DFT results

Task: estimate the SevenNet-l3i5 (machine-learned potential) result for cesium gold chloride (Cs2AuCl4) (I4/mmm, tetragonal).
Answer: elastic constant C11 23.08 GPa, elastic constant C12 9.73 GPa, elastic constant C13 7.19 GPa, elastic constant C33 25.71 GPa and elastic constant C44 0.13 GPa

Task: estimate the PET-OMAD-S (machine-learned potential) result for GaVCGe (R3m, rhombohedral).
Answer: elastic constant C11 121.1 GPa, elastic constant C12 81.00 GPa, elastic constant C13 110.2 GPa, elastic constant C33 213.5 GPa and elastic constant C44 -9.01 GPa

Task: estimate the rev-vdW-DF2 result for YSn3 intermetallic (Fm-3m, cubic) (remark: doubtful: the cell is unstable against strain in DFT).
Answer: elastic constant C11 17.02 GPa, elastic constant C12 65.71 GPa and elastic constant C44 7.07 GPa

Task: estimate the GGA-PBE result for V3Al intermetallic (Pm-3n, cubic) (remark: doubtful: the cell is unstable against strain in DFT).
Answer: elastic constant C11 210.9 GPa, elastic constant C12 143.2 GPa and elastic constant C44 -0.02 GPa

Q: What does GGA-PBE give for magnesium titanate (MgTiO3) (R3m, rhombohedral) (remark: doubtful: the cell is unstable against strain in DFT)?
A: The elastic constant C11 is 183.6 GPa, the elastic constant C12 is 115.0 GPa, the elastic constant C13 is 38.09 GPa, the elastic constant C33 is 173.7 GPa and the elastic constant C44 is -262.3 GPa.

Task: estimate the PET-OMat-S (machine-learned potential) result for Mg2Bi intermetallic (P6/mmm, hexagonal).
Answer: elastic constant C11 67.16 GPa, elastic constant C12 53.00 GPa, elastic constant C13 -2.34 GPa, elastic constant C33 130.3 GPa and elastic constant C44 -7.96 GPa

Q: What does PET-OMat-S (machine-learned potential) give for MoPdSi (F-43m)?
A: The elastic constant C11 is 111.6 GPa, the elastic constant C12 is 148.7 GPa and the elastic constant C44 is -20.86 GPa.

Q: What does GFN1-xTB (tight binding) give for Bi8Se3S (P3m1) (remark: doubtful: it relaxed to a cell whose proportions differ from the given one's by over 8%)?
A: The elastic constant C11 is 99.74 GPa, the elastic constant C12 is 89.25 GPa, the elastic constant C13 is 81.41 GPa, the elastic constant C33 is 97.55 GPa and the elastic constant C44 is -50.26 GPa.

Q: What does MACE-MPA-0 (machine-learned potential) give for FePdAgIn intermetallic (F-43m, cubic)?
A: The elastic constant C11 is 112.3 GPa, the elastic constant C12 is 120.4 GPa and the elastic constant C44 is 59.24 GPa.

Q: What does GFN1-xTB (tight binding) give for SnSi3 (P3m1) (on the lattice of GeSi3)?
A: The elastic constant C11 is 144.0 GPa, the elastic constant C12 is 87.94 GPa, the elastic constant C13 is 75.68 GPa, the elastic constant C33 is 183.5 GPa and the elastic constant C44 is -2.54 GPa.

Q: What does GGA-PBEsol give for Co (Im-3m) (remark: doubtful: the cell is unstable against strain in DFT)?
A: The elastic constant C11 is 200.6 GPa, the elastic constant C12 is 252.7 GPa and the elastic constant C44 is 151.6 GPa.

Q: What does PBE+D3(BJ) give for Janus SnSSe (remark: doubtful)?
A: The elastic constant C11 is 114.5 GPa.